DFT results

formula; symmetry; case; theory; net magnetic moment [μB/atom]
Ni₂Pt (0 0 1); Immm; d_slab = 11.6 Å; PBE; 0.59
Ti2CrN3; Immm; -; PBE; 0.31
TiBrCl (1 0 1); P4/nmm; d_slab = 10.8 Å; LDA; 0.67
Ag₂AuTi; P4/mmm; -; PBE; 0.28